Calculated properties

* W at the (114)[11̄0] Σ9 STGB of bcc Mo, segregant areal density 1.19 nm^-2: GGA-PBEsol (remark: the same calculation in r2SCAN missed its lab check; the solute's site lies off the boundary plane) ΔE_seg of the lowest-energy segregation site vs. the most stable bulk Mo site (negative = favourable) 0.01 eV